{"formula": "reaction CO* → C* + O* on Si/Ti-terminated C54-TiSi2(131) (axes a < b < c)", "xc": "rev-vdW-DF2", "C-O distance in the transition state (breaking bond) [Å]": 1.93, "magnitude of the transition state's imaginary frequency (rigid slab) [cm-1]": 492, "net Bader charge on the adsorbate in the transition state [e]": -2.71, "zero-point correction to the forward barrier [eV]": -0.06}